Computed values

| Crystal | Space group | System | Functional | Net moment [μB/atom] |
|---|---|---|---|---|
| MoRu4Co3 | Cmm2 | at 3 GPa | DFT-PBEsol | 0.15 |
| BaVNiAs2 | I-4m2 | spins parallel | DFT (LDA) | 0.19 |
| MnIr3Al2 | P-3m1 | spins up-up-down-down | DFT-r2SCAN | 0.00 |
| eriochalcite (H4CuO2Cl2) | - | P = 2.5 GPa | r²SCAN+rVV10 | 0.11 |
| Ruddlesden–Popper Sr3V2O7 | - | P = 4.5 GPa | DFT-r2SCAN | 0.17 |
| Cu2 Fe1 Ni1 | I-4m2 | - | DFT (LDA) | 0.81 |
| Co1 Ni4 Pd1 | C2/m | - | DFT-r2SCAN | 0.89 |
| CrCo2Ge Heusler alloy | - | (110) in-plane biaxial strain of -3% | DFT-PBEsol | 1.00 |